Calculated properties

| Compound | Symmetry | Case | Functional | Remark | Result |
|---|---|---|---|---|---|
| amorphous In-Ga-Zn oxide (In:Ga:Zn = 2:3:1) | - | O atom (of a hydroxyl; neighbours Ga at 1.90 Å (which has 4 O), In at 2.12 Å (6 O); H at 1.004 Å; 1.0 Å from the defect) at interstitial H (charge -1; as a hydroxyl; nearest metals Ga at 2.5 Å, In at 2.5 Å, Ga at 2.6 Å, Ga at 3.0 Å and Ga at 3.0 Å) | LAK ΔSCF on r2SCAN geometries | a learned potential made the glass; it may ionize in a larger cell; metals trap two of the electrons, and in HSE06 such forms are almost never as stable as charge +1; without the cell's charged background, about 0.2 eV higher per unit of positive charge | ΔE$_{B}$(O 1s) with respect to the pristine-film O average 1.38 eV |
| TiAl | P4/mmm | L10 structure, in tension along [001], other stresses relaxed | r²SCAN | - | strain energy at 15% tensile strain 133.1 meV atom⁻¹; strain energy at 17.5% tensile strain 177.9 meV atom⁻¹ |
| wurtzite AlN with La on 33.3% of the cation sites | - | (0001) film at +3% biaxial strain, one quasi-random Al32La16N48 cell | GGA-PBEsol | not checked against measurements | cell length a 3.478 Å; unit-cell dimension along the c axis 5.246 Å |
| gas-phase dissociative electron attachment e⁻ + InMe2(iPr) → InMe(iPr) + CH3⁻ | - | - | r2SCAN-D4//ωB97X-D3(BJ) | not checked against measurements | thermodynamic energy threshold E$_{thr}$ at 0 K 2.48 eV |
| surface reaction CH$_{2}$NCCH_ads → CHCNCH_ads + H_ads on CoAl(110), Al/Co termination | - | - | RPBE//rev-vdW-DF2 | - | forward barrier E$_{a}$,fwd, referenced to the adsorbed reactant 0.42 eV; E$_{TS}$ relative to the gas-phase reactant -1.81 eV |
| amorphous Al2O3 with 7.2 OH per nm² | - | reaction [C4H9O3P]H* + HfCl4 → [C4H9O3P]HfCl3* + HCl at a full inhibitor layer of butylphosphonic acid (bound by BuPO3H2 + OH* → PC4H10O3* + H2O; 5.4 per nm²), less one molecule per cell,, 1.11 nm² cell, gas at 10 Pa | transition-state theory on HSE06-D3(BJ)//r2SCAN+rVV10 | not checked against measurements; one patch of a glass that a learned potential made; the reference layer relaxed to a lower form; the slab has a lower form; with estimated vibrations | E$_{a}$(from adsorbed state, 250 °C) in the Arrhenius rate law 0.71 eV; log10 of the surface reaction rate constant relative to the adsorbed state, k in s⁻¹, T = 250 °C 6.2; log10 of the reaction probability per impingement at T = 250 °C -3.1 |
| polar orthorhombic ZrO$_{2}$(001) thin film (space group Pca2_1) with cobalt-terminated CoSi$_{2}$(001) top and bottom electrodes shorted together | - | 8 cation layers thick, fluorite-type CoSi$_{2}$ strained to match the film, abrupt interfaces, single domain, polarization relative to cubic fluorite | PBEsol in Quantum ESPRESSO on r2SCAN+rVV10 geometries | not checked against measurements | out-of-plane internal field E$_{int}$ in the film (positive if parallel to the polarization) 5.8 MV/cm |
| a single Ir adatom on one layer of pseudomorphic Rh on Ir(111) | - | - | transition-state theory on RPBE with r2SCAN+rVV10's prefactor | not checked against measurements; the added element's arrangement is assumed | single-path hopping rate in the most favorable direction at 25 °C 3.2e+08 s⁻¹; single-path hopping rate in the most favorable direction at 100 °C 1.8e+09 s⁻¹; single-path hopping rate in the most favorable direction at 250 °C 1.3e+10 s⁻¹; single-path hopping rate in the most favorable direction at 400 °C 4e+10 s⁻¹ |
| O monomer on Pt(111) | - | - | RPBE | not checked against measurements | E$_{ads}$ (vs. isolated atom, negative = bound) -3.792 eV |
| aqueous conversion of [Zn(C2H5O7P2)(H2O)4]⁻ (octahedral, singlet, ligand bound by 2 phosphoryl O, protonated at alcohol O and phosphoryl O) to [Zn(C2H5O7P2)(H2O)2]⁻ (tetrahedral, singlet, ligand bound by 2 phosphoryl O, protonated at alcohol O and phosphoryl O) | - | balanced by liquid water; ligand, in any protonation state: 1-hydroxyethane-1,1-diphosphonate | LC-ωPBE-D3(BJ)/SMD//B3LYP-D4 with no outer waters | not checked against measurements | standard free energy change ΔG° at 25 °C -6.4 kJ/mol |
| TiBr4 adsorbed on bare C54-TiSi2(001) | - | coverage 0.64 per nm², intact | r2SCAN+rVV10 | partly dissociated, with a bond stretched by over 18%; the thin slab distorts; the surface is metastable, as it has a lower form | net QTAIM charge of the adsorbate -1.14 e; ΔWF on adsorption 0.48 eV |
| Hf-doped SrTiO$_{3}$ perovskite (1 Hf replacing Ti per 4 f.u.) | - | (001)-oriented film under -2% epitaxial strain, P4 symmetry, pseudocubic axes a ≤ b, monodomain at 0 K and fixed strain | DFT-LDA | the same calculation in r2SCAN+rVV10 missed its lab check; for one orientation of the dopants; the cell is polar, so this may be a frozen ferroelectric's response; r2SCAN+rVV10 missed a lab check of how strain shifts anatase's soft mode; omits the quantum motion that keeps real SrTiO3 non-polar | out-of-plane induced polarization at 1 MV/cm (softer sense) 3.99 μC/cm2; energy stored per unit volume at a through-thickness field of 1 MV/cm of the softer polarity 2.06 J/cm³ |